With DFT (r2SCAN), we obtain for AgCoF₆ (P-1) a formation energy per atom of -1.67 eV/atom.